DFT results

compound	symmetry	system	functional	remark	surface energy per unit area [J m-2]	expt.
CsCl-type NiAl	-	(110)-oriented surface, t_film = 4.1 Å	DFT-LDA	doubtful: it includes the strain energy of another functional's geometry	2.09	-
LiAsSe2	Cc	(010) surface, 10.8 Å film	PET-OMat-S (machine-learned potential)	-	0.10	-
Zr2Ti2NbN5	#71	(010)-oriented surface, t_film = 4.4 Å	PET-OMAD-S (machine-learned potential)	-	1.25	-
antifluorite Li2S	Fm-3m	(111) surface, 6.6 Å film	GGA-PBEsol	-	0.38	-
δ1-MoN	-	(11-20)-oriented surface, t_film = 7.1 Å	GGA-PBEsol	-	2.31	-
delafossite PdCoO2	#166	(11-20)-oriented surface, t_film = 4.2 Å	SevenNet-0 (machine-learned potential)	-	0.71	-
Mg2Zn3S5	#160	(11-20)-oriented surface, t_film = 7.7 Å	r2SCAN meta-GGA	doubtful: it includes the strain energy of another functional's geometry	0.56	-
ScGaN2	#166	(11-20)-oriented surface, t_film = 6.2 Å	DFT-LDA	-	2.35	-
HfTi2N3	#139	(110)-oriented surface, t_film = 8.7 Å	r2SCAN+rVV10	doubtful: it includes the strain energy of another functional's geometry	1.90	-
ZnCd2Hg3S3Te3	#8	(010)-oriented surface, t_film = 13.0 Å	r2SCAN+rVV10	doubtful: it includes the strain energy of another functional's geometry	0.31	-
PdAs2	Pa-3	(001) surface, 6.0 Å film	r2SCAN meta-GGA	-	0.78	-
half-Heusler YPtSb	-	(110)-oriented surface, t_film = 6.9 Å	r2SCAN meta-GGA	-	1.25	-
TaMo2	Fmmm	(100) surface, 4.8 Å film	PET-OMat-S (machine-learned potential)	-	3.06	-
AlNbO4	#60	(010)-oriented surface, t_film = 16.9 Å	MACE-MPA-0 (machine-learned potential)	-	0.91	-
IrGa3	#136	(100)-oriented surface, t_film = 6.5 Å	PET-OMat-S (machine-learned potential)	-	1.38	-
CdAs	Pbca	(001) surface, 4.1 Å film	PBE+D4	doubtful: it includes the strain energy of another functional's geometry	0.58	-
Rh	#225	(111)-oriented surface, t_film = 6.6 Å	vdW-DF-C09	-	2.77	-
FeIrAl2	Fm-3m	(110) surface, 4.1 Å film	PET-OMat-S (machine-learned potential)	-	1.89	-
OsPt4	R-3m	(10-11) surface, 9.5 Å film	DFT-LDA	doubtful: it includes the strain energy of another functional's geometry	2.80	-
SrMg2CO	#156	(11-20)-oriented surface, t_film = 5.6 Å	MACE-MPA-0+D3(BJ) (machine-learned potential)	-	1.17	-
PdAuSn8	#21	(010)-oriented surface, t_film = 11.5 Å	DFT-LDA	doubtful: it includes the strain energy of another functional's geometry	0.58	-
ZrO2	#29	(100)-oriented surface, t_film = 5.3 Å	RPBE	doubtful: it includes the strain energy of another functional's geometry	0.70	ZrO2 (monoclinic, P21/c): mean surface energy 2.9 J/m² (surface enthalpy, hydrated surface, averaged over facets, calorimetry on nanoparticles)
ZrTiN2	P-6m2	(11-20) surface, 7.7 Å film	DFT-LDA	doubtful: it includes the strain energy of another functional's geometry	2.87	-
ScHfRu2	P4/mmm	(110) surface, 6.8 Å film	GGA-PBE	-	2.21	-
Al3In	#139	(100)-oriented surface, t_film = 8.4 Å	r2SCAN meta-GGA	doubtful: it includes the strain energy of another functional's geometry	0.77	-
SnGe2Se2Te	#156	(11-20)-oriented surface, t_film = 8.3 Å	MACE-MPA-0 (machine-learned potential)	-	0.20	-
Au3Bi	Pmmn	(100) surface, 4.6 Å film	GGA-PBEsol	-	0.90	-
Ag2HgSiTe4	#121	(100)-oriented surface, t_film = 9.4 Å	GGA-PBEsol	-	0.42	-
ZnO	F-43m	(110) surface, 11.3 Å film	TPSS	doubtful: it includes the strain energy of another functional's geometry	0.94	-
rock-salt AlAs	-	(001)-oriented surface, t_film = 5.2 Å	PET-OMAD-S (machine-learned potential)	-	0.32	-
SrLaBi	#139	(100)-oriented surface, t_film = 4.9 Å	GGA-PBE	-	0.62	-
GaAlP2	R3m	(11-20) surface, 7.8 Å film	GGA-PBE	-	0.81	-